Calculated properties

Formula & Functional & Remark & Formation energy (against Ir(C2H4)2Cp(g)) [eV] & Formation energy w.r.t. Ir(s) + CH$_{4}$(g) + H$_{2}$(g) [eV] \\
\hline
Ir(C2H4)2Cp adsorbed on Ir(211) & r²SCAN+rVV10//rev-vdW-DF2 & the same calculation in rev-vdW-DF2 missed its lab check; an adsorbate's ring lies on the surface, and has nearly left its metal; some starts fell apart, so it may be short-lived & -5.62 & 6.31 \\